DFT results

According to LDA, MoNbCN [C2/m] (remark: doubtful: it includes the strain energy of another functional's geometry) has a formation energy per atom of -0.76 eV/atom.